{"compound": "Li2MnW2O8(01-1) surface", "space_group": "P-1, triclinic", "method": "r2SCAN+U", "surface energy [J/m²]": 0.71}
{"compound": "Be2Sn2AsP3", "space_group": "C2", "system": "(100) surface", "method": "r2SCAN+rVV10", "surface energy [J/m²]": 1.14}
{"compound": "barium aluminate (BaAl2O4)", "space_group": "P2_12_12_1, orthorhombic", "system": "(010) facet", "method": "DFT-r2SCAN", "surface energy [J/m²]": 1.23}
{"compound": "SrRh3Sb2(001) surface", "space_group": "C2/m, monoclinic", "method": "DFT-PBEsol", "surface energy [J/m²]": 1.20}
{"compound": "Rh2SnAs(120) surface", "space_group": "Pmn2_1, orthorhombic", "method": "DFT-r2SCAN", "surface energy [J/m²]": 1.36}
{"compound": "Zn15SnGe16As8P24(11-2) surface", "space_group": "P1, triclinic", "method": "DFT-r2SCAN", "surface energy [J/m²]": 0.77}
{"compound": "Mg2RhZn3(10-11) surface", "space_group": "R-3m, rhombohedral", "method": "DFT-r2SCAN", "surface energy [J/m²]": 1.29}
{"compound": "TiPd2Cu(001) surface", "space_group": "I4/mmm, tetragonal", "method": "DFT-r2SCAN", "surface energy [J/m²]": 2.12}
{"compound": "ZrWMo(101) surface", "space_group": "Imma, orthorhombic", "method": "DFT-r2SCAN", "surface energy [J/m²]": 3.00}
{"compound": "Y2AlGe3(201) surface", "space_group": "Pnma, orthorhombic", "method": "DFT-r2SCAN", "surface energy [J/m²]": 0.92}
{"compound": "B20 PtAl(201) surface", "space_group": "P2_13, cubic", "method": "DFT (LDA)", "surface energy [J/m²]": 1.95}
{"compound": "Y4As3(01-18) surface", "space_group": "R-3m, rhombohedral", "method": "DFT-r2SCAN", "surface energy [J/m²]": 0.74}
{"compound": "tribarium silicate (Ba3SiO5)", "space_group": "I4/mcm, tetragonal", "system": "(100) facet", "method": "r2SCAN+rVV10", "surface energy [J/m²]": 0.95}
{"compound": "NdNi4Ga6(11-20) surface", "space_group": "P-6m2, hexagonal", "system": "nonmagnetic calculation", "method": "DFT-r2SCAN", "surface energy [J/m²]": 1.36}
{"compound": "Zr2Te", "space_group": "P63/mmc", "system": "(10-13) surface", "method": "DFT-r2SCAN", "surface energy [J/m²]": 1.29}
{"compound": "Ni5Si3", "space_group": "P63/mcm", "system": "(10-10) surface, no spin", "method": "DFT-r2SCAN", "surface energy [J/m²]": 1.68}